We ran DFT-HSE06 on the (11-20) surface of SrAgBi in R-3m (10.0 Å film) (remark: doubtful) and found that its electron affinity (EA) is 3.42 eV.
When the (11-20) facet of Sr2YSbO6 in R-3 (5.9 Å film) is calculated with HISS, the electron affinity (EA) is 2.12 eV.
When an As_{Se} center in a sheet of HgTeSe2 (1 in 24) is calculated with DFT-HSE06, the electron affinity (EA) is 5.39 eV.
We ran rVV10 on a sheet of alpha-ZrI2 in P21/m (2 layers) and found that its electron affinity (EA) is 3.88 eV.
When the (001) facet of Sc2InN3 in Cmcm (4.5 Å film) is calculated with DFT-PBEsol, the electron affinity (EA) is 2.64 eV.
We ran PBEsol+SOC on a free-standing 2D crystal of Sn2NiF6 in P-3 (1 layer) and found that its electron affinity (EA) is 5.05 eV.
When the (010) surface of BaCuBiTe3 in P21/m (13.2 Å film) is calculated with DFT-PBEsol, the electron affinity (EA) is 3.59 eV.
We ran PBEsol+D3 on the (010) facet of orthorhombic AgInSe2 (4.3 Å film) and found that its electron affinity (EA) is 3.80 eV.
We ran DFT (LDA) on the (010) surface of Ba2CN2Br2 in C2/m (9.2 Å film) and found that its electron affinity (EA) is 1.58 eV.
We ran DFT (LDA) on the (101) surface of BaZnSe2 in P42/m (8.5 Å film) and found that its electron affinity (EA) is 2.95 eV.
When the (010) surface of Cu2HfS3 in P21/m (5.5 Å film) is calculated with r2SCAN+D3(BJ), the electron affinity (EA) is 4.85 eV.
When a free-standing 2D crystal of In2Te3 in C2/m (2 layers) is calculated with rVV10, the electron affinity (EA) is 4.52 eV.